Simulation summary

Within r2SCAN, the Cu$_\text{Au}$ defect in orthorhombic AuFr$_4$Br$_3$ (Cmmm, #65) (1/4 substitution) is found to have a substitution energy E$_{sub}$ of 1.80 eV.

The Pd$_\text{Ru}$ defect in tetragonal Ga$_2$Ru$_2$La (I4/mmm, #139) (1/10 substitution) was studied in r2SCAN+D3(BJ)-ATM, where its substitution energy E$_{sub}$ equals -1.51 eV.

Within PBEsol, the Se$_\text{S}$ defect in a sheet of BiInS (1/12 substitution) is found to have a substitution energy E$_{sub}$ of 0.09 eV.

Within PET-MAD-S 1.6 (machine-learned potential), Nb substituting for Hf (next to 3 S and 3 Se) in Hf4S4SeTe3 (P3m1) (1 in 12) (remark: doubtful: it includes the strain energy of another functional's geometry) is found to have a substitution energy E$_{sub}$ of 2.40 eV.

The F$_\text{B}$ defect in tetragonal Ta$_3$B$_2$ (P4/mbm, #127) (1/12 substitution) was studied in PET-MAD-S 1.6 (machine-learned potential), where its substitution energy E$_{sub}$ equals 0.58 eV.

Within HSE06, Zr substituting for Hf (15-fold site) in Hf2TiPd4As4 (P1) (1 in 6) (remark: doubtful: it includes the strain energy of another functional's geometry) is found to have a substitution energy E$_{sub}$ of -0.29 eV.

Within HSE06, the Si$_\text{Al}$ defect (site 2 of 3) in monoclinic ordered In$_{0.25}$Al$_{0.75}$P (Pm, #6) (1/12 substitution) (remark: doubtful: it includes the strain energy of another functional's geometry) is found to have a substitution energy E$_{sub}$ of 2.35 eV.

Within r2SCAN, Sb substituting for Si in Nb2MnSi2 (P4/mbm) (1 in 12) (remark: not the ground state) is found to have a substitution energy E$_{sub}$ of 2.44 eV.

The Zr$_\text{Sc}$ defect in hexagonal Al$_3$Ga$_2$PtSc$_3$ (P$\bar{6}$2m, #189) (1/9 substitution) was studied in r2SCAN, where its substitution energy E$_{sub}$ equals 0.23 eV.

Within HSE06, Ir substituting for W in WP2 (C2/m) (1 in 12) is found to have a substitution energy E$_{sub}$ of 0.58 eV.

Within optB88-vdW, Ge substituting for Mo (site 1 of 2) in delta-MoN (P63mc) (1 in 16) (remark: doubtful: it includes the strain energy of another functional's geometry) is found to have a substitution energy E$_{sub}$ of 4.24 eV.

The B$_\text{Si}$ defect (site 7 of 7) in orthorhombic elemental silicon (P222$_1$, #17) (1/36 substitution) was studied in PBEsol, where its substitution energy E$_{sub}$ equals 1.02 eV.